Computed values

| Compound | Case | Functional | Remark | Enthalpy at 298 K relative to the separated reactants [kJ/mol] |
|---|---|---|---|---|
| reactant complex of the gas-phase reaction Ru(dmbd)(CO)2 + Si(NH2)(OSiH3)3 → RuH(NHSi(OSiH3)3)(dmbd)(CO)2 | singlet; second reactant: a molecular model of an amino group on oxide; surface modeled: silicon oxynitride; dmbd: 2,3-dimethylbutadiene | PW6B95-D3(BJ)//ωB97X-D3(BJ) | not checked against measurements | -99.6 |
| product complex of the gas-phase protolysis Cu(Me-amd) + HI → CuI + HMe-amd | singlet; HMe-amd: N,N'-dimethylacetamidine, Me-amd: N,N'-dimethylacetamidinate | ωB97M-V//ωB97X-D3(BJ) | not checked against measurements | -300.0 |
| the product complex of the gas-phase protolysis CoCp(CO)2 + HI → CoI(CO)2 + CpH | singlet | r²SCAN-D4//ωB97X-D3(BJ) | not checked against measurements | -27.4 |
| Nb(C2H5)F4···Zn(C2H5)F product complex formed by gas-phase ligand exchange between NbF5 and Zn(C2H5)2 | singlet state | ωB97M-V//ωB97X-D3(BJ) | not checked against measurements | -72.5 |
| the reactant complex of the gas-phase reaction CH3C(O)OH + Si(NH2)4 → NH3 + Si(NH2)3(OC(O)(CH3)) | singlet; second reactant: a molecular model of an amino group; surface modeled: silicon nitride | r²SCAN-D4//ωB97X-D3(BJ) | not checked against measurements | -51.2 |
| the reactant complex of the gas-phase ligand exchange TiCpCl3 + AlH3 → TiHCpCl2 + AlH2Cl | singlet | ωB97M-V//ωB97X-D3(BJ) | not checked against measurements | -49.5 |
| the reactant complex of the gas-phase oxidative addition PtCl2(CO) + Si2H6 → Pt(SiH3)2Cl2(CO) | singlet | r²SCAN-D4//ωB97X-D3(BJ) | not checked against measurements | -140.5 |
| reactant-side complex on the gas-phase pathway from MoCl5 + Si(OH)(CH3)(OSiH3)2 to Mo(OSi(CH3)(OSiH3)2)Cl4 + HCl | doublet; second reactant: a molecular model of a silanol beside a methyl; surface modeled: a low-k organosilicate | PBE0-D3(BJ)//ωB97X-D3(BJ) | not checked against measurements | -70.7 |
| the reactant complex of the gas-phase reaction CoCp(CO)2 + Si(OH)(NH2)3 → Co(OSi(NH2)3)(CO)2 + CpH | singlet; second reactant: a molecular model of a silanol on nitride; surface modeled: silicon nitride | r²SCAN-D4//ωB97X-D3(BJ) | not checked against measurements | -27.3 |
| intermediate of the gas-phase silylation Rh(acac)(cod) + Si2H6 → Rh(SiH3)(cod) + SiH3OC(CH3)(CHC(CH3)(O)) | singlet, whose only reacting bonds are the old Rh-O and the new Rh-Si; acac: acetylacetonate, cod: 1,5-cyclooctadiene | r²SCAN-D4//ωB97X-D3(BJ) | not checked against measurements | -34.8 |
| pre-reaction complex of the gas-phase ligand exchange BBr3 + AlCl3 → BBr2Cl + AlBrCl2 | singlet state | ωB97M-V//ωB97X-D3(BJ) | not checked against measurements | -32.4 |
| pre-reaction complex of the gas-phase reaction HfI4 + SiH3OSiOSiH3 → Hf(SiI(OSiH3)2)I3 | singlet; second reactant: a molecular model of a twofold Si, which is a silylene; surface modeled: silica | PW6B95-D3(BJ)//ωB97X-D3(BJ) | not checked against measurements | -79.1 |
| intermediate of the gas-phase ligand exchange WOCl4 + Al(N(CH3)2)3 → WO(N(CH3)2)Cl3 + Al(N(CH3)2)2Cl | spin multiplicity 1, containing both the breaking and the forming bonds | PW6B95-D3(BJ)//ωB97X-D3(BJ) (ωB97X-V for some structures) | not checked against measurements | -148.3 |
| pre-reaction complex for the gas-phase abstraction reaction AlH(CH3)2 + CH3 → Al(CH3)2 + CH4 | multiplicity: doublet | ωB97M-V//ωB97X-D3(BJ) | not checked against measurements | -25.0 |
| reactant complex of the gas-phase reaction Ru(C2H5)Cp(CO)2 + Si(O)(OSiH3)3 → Ru(CH3CH)Cp(CO)2 + Si(OH)(OSiH3)3 | doublet; second reactant: a molecular model of a non-bridging oxygen, which is an Si-O radical; surface modeled: silica | PW6B95-D3(BJ)//ωB97X-D3(BJ) | not checked against measurements | -108.0 |
| the reactant complex of the gas-phase reaction CH3CH2OH + Si(OCH3)(OSiH3)3 → CH3OH + Si(OSiH3)3(OCH2CH3) | singlet; second reactant: a molecular model of a methoxy group; surface modeled: silica | ωB97M-V//ωB97X-D3(BJ) | not checked against measurements | -32.7 |